Calculated properties

We ran harmonic transition-state theory on optB88-vdW//rev-vdW-DF2 on the reaction Ru(CH2CHCHCH2)(PhEt)* + O* → Ru(PhEt)* + CH2CHCHCH2O* on Ru(0001) precovered with 7.5 O per nm² (1.59 nm² cell, PhEt: ethylbenzene) (remark: the same calculation in rev-vdW-DF2 missed its lab check on clean surfaces' barriers; an adsorbate's ring lies on the surface, and has nearly left its metal; an adsorbed state may be short-lived; the barrier may be far too high, as the path may not begin at the reactant's lowest pose; only an estimate, as no saddle converged; may be too fast, as any rise to the separated fragments isn't counted) and found that its base-10 logarithm of the per-site forward rate constant in s⁻¹ at 200 °C and unit coverages is -8.1, its base-10 logarithm of the per-site forward rate constant in s⁻¹ at 300 °C and unit coverages is -4.2 and its base-10 logarithm of the per-site forward rate constant in s⁻¹ at 400 °C and unit coverages is -1.5.
When cubic Co1 Si1 in P2_13 (B20 structure, relaxed tension in the [110] direction) is calculated with r²SCAN (remark: not checked against measurements), the engineering tensile strain at peak stress is 13.2 %.
When a substitutional Cl impurity at the O site paired with a substitutional Cl impurity at the O site in sapphire (Al2O3) (charge +1, spin 1/2, about C1 symmetry, nucleus: Al with 6 O at 1.93 to 2.01 Å, 2.63 Å from the atom with the most spin) is calculated with r2SCAN on HSE06 geometries (remark: this charge is never the stable one; the isotropic part lacks core polarization), the isotropic ²⁷Al HFCC is 232 MHz and the ²⁷Al anisotropic hyperfine constant b (A∥ = a + 2b) is 15.9 MHz.
We ran DD-r2SCAN on a substitutional Al impurity at the Hf site paired with an O vacancy defect in monoclinic HfO2 (at the O site with 4 Hf neighbors (average distance 2.20 Å), spin moment 1 μB in the 0 charge state and 0 μB in the -1 charge state, with the 0 charge state in a metastable structure) (remark: the host also self-traps holes; such values missed their lab check) and found that its free-to-bound emission linewidth at 0 K (hole capture in charge state -1) is 0.50 eV.
We ran r²SCAN on an O atom (bonded to 2 In, 1 Ga and 1 Zn; 3.29 Å from the defect) at an O vacancy (charge 0; the missing O was bonded to 1 In, 2 Ga and 1 Zn; nearest metals In at 1.6 Å, Ga at 1.6 Å, Ga at 2.7 Å, Zn at 3.1 Å and Ga at 3.2 Å) in amorphous InGaZnO_x (In/Ga/Zn molar ratio 3/2/1) (remark: such values missed their lab check; a learned potential made the glass; the structure isn't a minimum in HSE06) and found that its C_Q(¹⁷O) is 3.82 MHz and its η_Q is 0.17.
When Pd/Mo(110), single adatom at a close-packed step is calculated with transition-state theory on r2SCAN+rVV10 (remark: this method missed its lab check on barriers; the slab's magnetism may be an artefact), the terrace hopping rate per path at 25 °C is 13000 s⁻¹, the terrace hopping rate per path at 100 °C is 520000 s⁻¹, the terrace hopping rate per path at 250 °C is 3.6e+07 s⁻¹ and the terrace hopping rate per path at 400 °C is 3.8e+08 s⁻¹.
We ran r2SCAN with a full core hole on an O atom (neighbours Ga at 1.85 Å (which has 4 O), Zn at 1.93 Å (4 O), Zn at 2.09 Å (3 O), Zn at 2.13 Å (3 O); 3.22 Å from the defect) at an O vacancy (charge 0; the missing O was bonded to 1 Ga and 3 Zn; nearest metals Zn at 1.5 Å, Zn at 1.6 Å, Zn at 1.9 Å, Ga at 1.9 Å and Zn at 3.7 Å) in amorphous ternary oxide containing gallium and zinc in a mole ratio of 1 to 1 (remark: such values missed their lab check; a learned potential made the glass) and found that its O K-edge XAS onset shift vs. the same atom in the defect-free structure is 0.04 eV and its defect-induced shift of the same atom's O K-edge absorption centroid is 0.34 eV.
When an ordered monolayer of the sulfonic acid C6H6O3S (R-SO3H → RSO3* + ½ H2, R = phenyl) on bare Cu(100) (4.51 molecules per nm², 2 per cell) is calculated with rev-vdW-DF2 (remark: this kind of calculation missed its lab check; such changes were mostly too negative), the overlayer-induced change in work function ΔW is -1.97 eV.
When cleavage of adsorbed cyclo[CH(SiH3)CHCHCHCH] into adsorbed cyclopentadienyl and adsorbed SiH3 on the Si-terminated Mo5Si3(110) surface is calculated with rev-vdW-DF2 (remark: it probably has a faster way to split), the Si–C distance in the transition state, breaking bond is 2.87 Å, the ν_imag of the transition state (magnitude, slab frozen) is 177 cm-1, the total net Bader charge of the adsorbed species in the TS geometry is -1.39 e and the zero-point vibrational energy correction to the forward reaction barrier is -0.08 eV.
When AlN in the zinc blende structure with titanium occupying 8.33% of the cation sites and carbon 8.33% of the anion sites (σ = 0, single SQS configuration, Al44Ti4C4N44) is calculated with r²SCAN (remark: not checked against measurements), the relative energy with respect to the wurtzite phase is 49.6 meV per formula unit.
When the reaction H(g) + NH2* → NH* + H2(g) (abstraction by a radical) at a surface Si atom on otherwise H-covered cubic SiC(001)-2×1 (3C polytype) (H adsorbed on a neighbouring Si atom, 1.52 nm² slab cell) is calculated with HSE06-D3(BJ)//r2SCAN+rVV10 (remark: not checked against measurements; an electron probably moves on adsorption; the surface has already gained unpaired spins), the E_ads before reaction (negative = bound) is -0.72 eV.
When an O vacancy next to 2 substitutional N on 2 neighboring O sites, near the interface of amorphous HfO2 on amorphous InGaZn4O7 (z = 0.6 Å into amorphous InGaZn4O7, with z = 0 at interface 1) is calculated with HISS (remark: one site in one model; involves a charge at which two N have bonded as N2 or its anion; the defect moves or rebonds away from this site; includes a wider rearrangement of the stack; an unsure charge correction; the same calculation in HSE06 missed its lab check), the thermodynamic transition level ε(+6/+2) relative to the valence band maximum of amorphous InGaZn4O7 is 2.18 eV.
When an AbbA BaaB Ga2SSe homobilayer of GaSe-type layers, sequence S-Ga-Ga-Se / Se-Ga-Ga-S from the bottom up (stacking sequence read from the bottom up, capital letters denote anions) is calculated with HSE06 on r2SCAN+rVV10 geometries (remark: not checked against measurements), the calculated electronic band gap is 2.65 eV.
We ran transition-state theory on rev-vdW-DF2//r2SCAN+rVV10 on the reaction Ta-N-H* + Si2Cl6 → Ta-N-Si(SiCl3)Cl2* + HCl (next cycle's ligand exchange; following N-H* + TaCl5 → N-TaCl4* + HCl and then N-TaCl4* + NH3 → N-TaCl3(NH2)* + HCl and then N-TaCl3(NH2)* + NH3 → N-TaCl2(NH2)2* + HCl and then N-TaCl2(NH2)2* + NH3 → N-TaCl(NH2)3* + HCl and then N-TaCl(NH2)3* + NH3 → N-Ta(NH2)4* + HCl; the grafted Ta is bonded to one NH of the surface; SiCl3 = trichlorosilyl) on β-Si3N4(0001) with 6.0 NH2 and 6.0 NH per nm² (1.50 nm² cell) (remark: r2SCAN+rVV10 missed its lab check on barriers; a higher saddle may lie on the way) and found that its log10 reaction rate (s⁻¹ per free site, from the gas, 1 Torr, 300 °C) is 1.6, its log10 reaction rate (s⁻¹ per free site, from the gas, 1 Torr, 400 °C) is 1.3, its lg(k/s⁻¹) for passage over the barrier from the adsorbed state at 100 °C is -1.5, its lg(k/s⁻¹) for passage over the barrier from the adsorbed state at 200 °C is 1.6, its lg(k/s⁻¹) for passage over the barrier from the adsorbed state at 300 °C is 3.6 and its lg(k/s⁻¹) for passage over the barrier from the adsorbed state at 400 °C is 5.0.
When a substitutional Sb impurity at the B site in cubic BAs (total magnetic moment 1 μB for q = +1 and 0 μB for q = 0) is calculated with HISS, the mass-weighted lattice relaxation ΔQ between the +1 and 0 charge states is 5.30 amu^½ Å and the maximum displacement of any atom between the q = +1 and q = 0 geometries is 0.47 Å.
We ran r²SCAN on an unsupported 3.04-nm-thick nanosheet with (111) faces, made of cubic N1 Zr1 in Fm-3m (23 atomic layers, Zr-terminated on both sides, T = 300 K, transport along [10-1], projected onto atomic spheres) (remark: magnetic here, unlike the bulk, perhaps spuriously; functionals differ widely on its moments) and found that its G_layer/G_total (ballistic, layer 1 from the top, Zr) is 8.8 %, its G_layer/G_total (ballistic, layer 2 from the top, N) is 1.0 %, its G_layer/G_total (ballistic, layer 3 from the top, Zr) is 3.9 %, its G_layer/G_total (ballistic, layer 4 from the top, N) is 1.3 %, its G_layer/G_total (ballistic, layer 5 from the top, Zr) is 7.7 % and its G_layer/G_total (ballistic, layer 6 from the top, N) is 1.6 %.